Computed values

Within r2SCAN, La2Pd6Sb in No. 166 is found to have a shear modulus G of 33 GPa and a tensile modulus of 91 GPa.
BiMoO4 in No. 63 was studied in r2SCAN, where its shear modulus G equals 66 GPa and its tensile modulus equals 171 GPa.
Within r2SCAN, Hf2Pt3Zn in No. 99 is found to have a shear modulus G of 68 GPa and a tensile modulus of 182 GPa.
sillenite-type AlBi12O20 was studied in r2SCAN+rVV10, where its shear modulus G equals 33 GPa and its tensile modulus equals 85 GPa.
Within r2SCAN+rVV10, Ca2YAu3 in Cmcm is found to have a shear modulus G of 25 GPa and a tensile modulus of 66 GPa.
Within r2SCAN, ilmenite LiNbO3 is found to have a shear modulus G of 41 GPa and a tensile modulus of 106 GPa. In the lab, LiNbO3 (R3c) shows a shear modulus of 68 GPa and a Young's modulus of 170 GPa.
Within r2SCAN, Pr3Pd4Ge4 in Immm is found to have a shear modulus G of 35 GPa and a tensile modulus of 94 GPa.
Within r2SCAN, BaIn2F8 in C2/m is found to have a shear modulus G of 37 GPa and a tensile modulus of 100 GPa.